(2×1)-reconstructed Si(100) carrying one H on every dimer atom, etch step (*O)(*Si)(*SiH)SiH + HCl(g) → (*O)(*Si)SiHCl + *SiH2 (HCl breaking the Si-Si dimer bond; O inserted in one of its back bonds), A = 1.18 nm² per surface cell by ωB97M-V//r²SCAN+rVV10 with a CCSD(T) cluster correction (remark: not checked against measurements) -> adsorption energy before reaction (negative if bound) -0.29 eV, reaction energy (from the separated reactants to the product) -1.31 eV
α-quartz SiO2(0001) surface with 9.7 F atoms/nm², etch step (*O)2SiF2 + HF(g) → (*O)SiF3 + *OH (HF breaking the Si-O back bond), 1.44 nm² slab model by HSE06-D3(BJ)//r²SCAN+rVV10 (remark: not checked against measurements) -> adsorption energy before reaction (negative if bound) -0.23 eV, reaction energy (from the separated reactants to the product) 0.03 eV, reaction energy (from the separated reactants to the product, at the best site found) -0.28 eV